Computed values

compound  system  functional  remark  result
reaction PH* → H* + P* on Al/Cu-terminated θ-CuAl2(101)  -  rev-vdW-DF2  not checked against measurements  reaction energy E_rxn, non-interacting separate adsorbates -0.30 eV
InP:Ga (F-43m, N_Ga = 6.1×10²⁰ cm⁻³, 3.12% of In sites)  neutral dopants in a periodic supercell, lattice constants fixed at the undoped r2SCAN+rVV10 values, without SOC  r²SCAN  not checked against measurements  number of free charge carriers in the host bands per impurity atom 0.00
bulk SiGe (F-43m) in which 1.56% of the germanium sites are occupied by lead (impurity density 3.7×10²⁰ cm⁻³)  ordered alloy, neutral dopants in a periodic supercell, undoped r2SCAN lattice parameters, without SOC  HSE06 on r2SCAN geometries  not checked against measurements  ΔE_VBM (doped minus undoped, host cores aligned) 0.028 eV; spectral weight retained by the valence band edge 98 %; Pb-projected weight of the valence-band edge 2.1 %; ΔE_CBM (doped minus undoped, host cores aligned) -0.001 eV; Bloch character retained by the conduction band edge 99 %; proportion of the CBM wavefunction residing on Pb 1.0 %
a-Ga-Zn-O (cation ratio Ga:Zn = 1:2)  Zn atom (bonded to 4 O; 3.84 Å from the defect) at interstitial H (charge +1; as a hydroxyl; nearest metals Zn at 2.4 Å, Zn at 2.5 Å, Zn at 2.6 Å, Zn at 3.2 Å and Zn at 3.2 Å)  r²SCAN  such values missed their lab check; a learned potential made the glass  ⁶⁷Zn C_Q 32.5 MHz; electric field gradient asymmetry parameter 0.25